Task: estimate the DFT-HSE06 result for a Sb-for-Sn substitution (Sb_Sn) (6-fold site) in trigonal Sn₃As₂Se₆ [P3̄] (1/9 substitution) (remark: doubtful: it includes the strain energy of another functional's geometry).
Answer: substitution energy 1.4 eV

Task: estimate the DFT-HSE06 result for an Ag-for-Ti substitution (Ag_Ti) in perovskite LaTiO₃ [Pnma] (1/8 substitution) (remark: doubtful: it includes the strain energy of another functional's geometry).
Answer: substitution energy 3.4 eV

Q: What does BEEF-vdW give for a Ge-for-P substitution (Ge_P) in triclinic Na₃MgHP₂O₈ [P1̄] (1/6 substitution) (remark: doubtful: it includes the strain energy of another functional's geometry)?
A: The substitution energy is 5.2 eV.

Q: What does PET-OMAD-S (machine-learned potential) give for an Au-for-Zn substitution (Au_Zn) in chalcopyrite ZnSnAs₂ (1/8 substitution)?
A: The substitution energy is 0.9 eV.

Task: estimate the DFT-HSE06 result for a C-for-Ge substitution (C_Ge) (site 3 of 3) in monoclinic SnGe₅Te₆ [Pm] (1/10 substitution) (remark: doubtful: it includes the strain energy of another functional's geometry).
Answer: substitution energy 4.5 eV

Q: What does PET-OMat-S (machine-learned potential) give for Cl substituting for Br (site 2 of 2) in KTl2Br3 [C2/m] (1 in 15)?
A: The substitution energy is -0.4 eV.

Task: estimate the rVV10 result for a Co-for-Au substitution (Co_Au) (6-fold site) in orthorhombic Au₂BrI [Cmme] (1/16 substitution).
Answer: substitution energy 1.0 eV

Task: estimate the DFT-r2SCAN result for an Al-for-B substitution (Al_B) in orthorhombic SrIr₂B₂ [Fddd] (1/12 substitution).
Answer: substitution energy 0.7 eV

Task: estimate the DFT-r2SCAN result for a P-for-O substitution (P_O) (next to 2 Ta) in tetragonal Ba₂TaRuO₆ [P4/mmm] (1/24 substitution).
Answer: substitution energy 8.2 eV

Q: What does PET-OMat-S (machine-learned potential) give for In substituting for Ca in CaB2C2 [I4/mcm] (1 in 8)?
A: The substitution energy is 4.1 eV.

Task: estimate the DFT-r2SCAN result for a P-for-O substitution (P_O) (4-fold site) in perovskite ZnGeO₃ [Pnma] (1/24 substitution).
Answer: substitution energy 6.7 eV

Q: What does DFT-r2SCAN give for a Ni-for-Pt substitution (Ni_Pt) (4-fold site) in orthorhombic Y₂Pt₃PdGe₄ [C222] (1/9 substitution)?
A: The substitution energy is 0.7 eV.

Q: What does DFT-HSE06 give for an Au-for-Pt substitution (Au_Pt) (next to 4 Ge, 3 Pd and 3 Pt) in trigonal PdPt₂NiGe₂ [P3m1] (1/12 substitution)?
A: The substitution energy is 1.2 eV.

Task: estimate the PET-OMat-S (machine-learned potential) result for a Pb-for-Al substitution (Pb_Al) (next to 6 Al and 6 Nb) in tetragonal Nb₃Al₅ [P4/mmm] (1/20 substitution).
Answer: substitution energy 2.1 eV

Q: What does DFT-HSE06 give for As substituting for Ge (5-fold site) in La3Pd4Ge4 [C2/m] (1 in 12) (remark: doubtful: it includes the strain energy of another functional's geometry)?
A: The substitution energy is -0.5 eV.

Q: What does DFT-PBEsol give for Au substituting for Cu (site 2 of 2) in MgCu2Zn10 [P-1] (1 in 4)?
A: The substitution energy is -0.2 eV.

Q: What does DFT-r2SCAN give for a Zn-for-Ag substitution (Zn_Ag) (3-fold site) in monoclinic Ca₂RuAg₃O₆ [C2/m] (1/9 substitution) (remark: not the ground state)?
A: The substitution energy is -1.3 eV.

Task: estimate the BEEF-vdW result for a Sn-for-Bi substitution (Sn_Bi) in tetragonal LuBi₂O₄At [P4/mmm] (1/8 substitution) (remark: doubtful: it includes the strain energy of another functional's geometry).
Answer: substitution energy 0.5 eV

Q: What does DFT-r2SCAN give for an In-for-Ge substitution (In_Ge) in monoclinic SrSnGeO₅ [C2/c] (1/4 substitution)?
A: The substitution energy is 3.5 eV.

Task: estimate the DFT-r2SCAN result for a Rh-for-Ti substitution (Rh_Ti) in ramsdellite TiO₂ (1/8 substitution).
Answer: substitution energy 7.9 eV

Task: estimate the DFT-PBEsol result for a N-for-B substitution (N_B) in tetragonal Mg₂Rh₅AlB₂ [P4/mbm] (1/8 substitution).
Answer: substitution energy 2.5 eV

Q: What does DFT-HSE06 give for Os substituting for Fe in ScFeSi [P4/nmm] (1 in 8)?
A: The substitution energy is -1.2 eV.

Q: What does DFT-PBEsol give for S substituting for O (site 1 of 3) in Mg3V2O8 [Cmce] (1 in 16)?
A: The substitution energy is 4.1 eV.

Q: What does DFT-r2SCAN give for a S-for-O substitution (S_O) (site 2 of 3) in orthorhombic BaO₆Cl₂ [Fdd2] (1/24 substitution) (remark: doubtful: the cell isn't fully relaxed)?
A: The substitution energy is 2.4 eV.

Task: estimate the DFT-r2SCAN result for a Sn-for-Ti substitution (Sn_Ti) (site 1 of 2) in tetragonal ZrTi₂NbN₄ [P4mm] (1/8 substitution).
Answer: substitution energy 6.5 eV

Task: estimate the DFT-r2SCAN result for a Sn-for-Ge substitution (Sn_Ge) in clinoenstatite-type MgGeO₃ (1/8 substitution).
Answer: substitution energy 1.2 eV

Q: What does PET-OMat-S (machine-learned potential) give for a Bi-for-Ti substitution (Bi_Ti) in tetragonal Hf₂TiSiO₈ [I4̄m2] (1/4 substitution)?
A: The substitution energy is 7.8 eV.

Task: estimate the PET-OMAD-S (machine-learned potential) result for Ga substituting for Si (next to 2 Ge and 8 W) in W10GeSi5 [C2] (1 in 10).
Answer: substitution energy 0.7 eV

Task: estimate the PET-OMAD-S (machine-learned potential) result for Mo substituting for Ti in TiNi4Cu [F-43m] (1 in 4).
Answer: substitution energy 1.6 eV

Q: What does DFT-r2SCAN give for a Se-for-P substitution (Se_P) (site 2 of 3) in rhombohedral Ga₄NP₃ [R3m] (1/12 substitution)?
A: The substitution energy is 0.2 eV.

Task: estimate the DFT-r2SCAN result for Cl substituting for S in CsAcS2 [R-3m] (1 in 14) (remark: doubtful).
Answer: substitution energy 0.5 eV

Task: estimate the optB88-vdW result for an As-for-Si substitution (As_Si) in tetragonal BaCuAlSi₂ [I4̄m2] (1/10 substitution).
Answer: substitution energy -0.5 eV